Calculated properties

With r2SCAN+rVV10 with HSE06 band edges, we obtain for Pnma phosphorus pentoxide (100)/F-43m beryllium selenide (100) a valence offset (film less substrate) of -6.27 eV and a conduction offset (film less substrate) of -2.00 eV.
Calculations on the InxAl1−xAs (x = 0.5)/GaAs1−xSbx (x = 0.75) interface (substrate: InP(110)) with HSE06+SOC yield an electron barrier from the first layer into the second of 0.176 eV, a hole barrier from the first layer into the second of -0.926 eV, a computed first layer's gap of 1.42 eV and a computed second layer's gap of 0.669 eV.